Computed values

## K3 Np1 Sb2 Te6 in C2/m, monoclinic
DFT-HSE06 results
calculated energy gap: 2.0 eV

## C2H6N4O in P21/c, monoclinic
DFT-HSE06 results
calculated energy gap: 6.0 eV

## Be1 Cr1 S7 Y3 in P63, hexagonal
DFT-HSE06 results
calculated energy gap: 2.1 eV

## Ca8 Mg1 Pt2 in C2/m, monoclinic
DFT-r2SCAN results
calculated energy gap: 0.0 eV

## C11H7Br2N5O6 in P-1
DFT-HSE06 results
calculated energy gap: 2.3 eV

## N5 Pm1 Tb4 in I4/m, tetragonal
DFT-HSE06 results
remark: 4f levels left out
calculated energy gap: 0.8 eV

## C6H18Cl4P2Re in P21/c, monoclinic
r2SCAN+rVV10 results
calculated energy gap: 1.5 eV

## Ge1 Ni2 Si1 in Pmn21, orthorhombic
DFT-HSE06 results
calculated energy gap: 0.0 eV

## Ba3 In1 S6 Tb1 in R-3c, rhombohedral
DFT-HSE06 results
remark: 4f levels left out
calculated energy gap: 3.5 eV

## CdBeS2 in Pna21
DFT-HSE06 results
calculated energy gap: 3.6 eV

## Cs2TeO4 in Pnma
DFT-HSE06 results
calculated energy gap: 4.9 eV

## Ba1 Cu2 Sb2 Se6 in P-1, triclinic
DFT-HSE06 results
calculated energy gap: 0.9 eV

## C30H22N6 in P-1
DFT-HSE06 results
calculated energy gap: 1.6 eV

## Ba12 In7 Mg1 in R-3, rhombohedral
DFT-r2SCAN results
calculated energy gap: 0.0 eV

## S4 Se2 Ta2 V1 in Cm, monoclinic
DFT-HSE06 results
calculated energy gap: 1.0 eV

## Ca1 N2 O1 W1 in Pmc21, orthorhombic
DFT-HSE06 results
calculated energy gap: 2.4 eV